Simulation summary

## pristine Pt(111), surface Pt atom (bonded to 9 Pt, and to B of the adsorbate; 0.1 Å above the adsorbate-free surface's top heavy atom; one of 2 alike) beside the adsorbed product of the step BCl3 → BCl2* + Cl*, coverage 0.94 per nm²
r2SCAN+rVV10 results
remark: the program warned about the relaxation's electronic state; the product may have lower forms
shortest Pt–Pt bond: 2.70 Å
max. Pt-Pt bond distance: 2.89 Å
platinum–boron bond distance to the adsorbate: 2.10 Å